Q: What does scalar-relativistic r2SCAN give for a free pair of neutral scandium and tungsten atoms (most stable electronic state found)?
A: The gap from the lowest to the next electron configuration found with the atoms 1.8 Å apart is 0.59 eV and the gap from the lowest to the next electron configuration found with the atoms 2 Å apart is 0.63 eV.

Q: What does r2SCAN+rVV10 give for the etch step *NbOCl + *Cl → NbOCl2(g) (the Nb is an adatom, and takes Cl from the terrace) on Nb(110) bearing 0.8 terrace Cl per nm² (1.23 nm² surface cell) (remark: not checked against measurements; the saddle may be that of another motion)?
A: The activation energy E_a is 0.54 eV and the energy barrier of the back reaction from an intermediate is 0.35 eV.